Calculated properties

Crystal & System & Method & Remark & log10 of the equilibrium fractional coverage by the intact molecule at 250 °C, ignoring reactions \\
\hline
amorphous Si₃N₄ surface with 4.3 NH₂ nm⁻² and 4.3 NH nm⁻² & bis(tert-butylimido)bis(dimethylamido)molybdenum adsorbed on a full inhibitor layer of acetylacetone (enol) (bound by Hacac + NH2* → C5H7O2* + NH3; 3.4 per nm²), supercell area 1.16 nm², p_gas = 10 Pa & transition-state theory on r2SCAN+rVV10 & not checked against measurements; crowded by its periodic images; one patch of a glass that a learned potential made; the slab has a lower form; with estimated vibrations & -8.4 \\